Computed values

Q: What does r2SCAN+rVV10 give for an O atom (in HO2; bonded to O, and to S of the surface) of reacted O3 (split into HO2 (with H from the slab, on S) and HOS (with SH from the slab, on Zn)) on sphalerite-type ZnS(110) with one H2S for each top-layer Zn, one third of them dissociated into SH and H (coverage 0.82 × 10¹⁴ cm⁻²) (remark: the surface is metastable, as it has a lower form; other products may be lower)?
A: The r(O-O) is 1.46 angstrom, the oxygen–sulfur bond distance to the surface is 1.60 angstrom and the vertical offset Δz from the highest non-H atom of the pre-adsorption surface is 1.8 angstrom.

Q: What does r2SCAN+rVV10 give for an O atom (bonded to O, and to Ti of the surface; one of 2 alike) of intact adsorbed O3 on fully NH-covered TiN(111), with NH on the N sites that continue the bulk lattice (coverage 1.08 × 10¹⁴ cm⁻²) (remark: an idealized termination; at best metastable, as a reacted form is lower; a bond of the surface opens)?
A: The r(O-O) is 1.45 angstrom, the oxygen–titanium bond distance to the surface is 1.95 angstrom and the vertical offset Δz from the highest non-H atom of the pre-adsorption surface is 2.5 angstrom.

Q: What does r2SCAN+rVV10 give for an O atom (bonded to O, and to O of the surface) of intact adsorbed O3 on clean m-ZrO2(-111) (coverage 0.75 × 10¹⁴ cm⁻²)?
A: The r(O-O) is 1.38 angstrom, the adsorbate–surface O–O bond length is 1.46 angstrom and the vertical offset Δz from the highest non-H atom of the pre-adsorption surface is 1.2 angstrom.